Calculated properties

Formula, Symmetry, Functional, Volume [Å³/atom]
LaNiIn3, "Pnma, #62", r2SCAN, 23.0
Na2AsH, "I4mm, #107", r2SCAN, 21.6
Fr2KCrH6, Fm-3m, r2SCAN, 18.5
CsKGa2I8, "R-3, #148", r2SCAN+rVV10, 43.8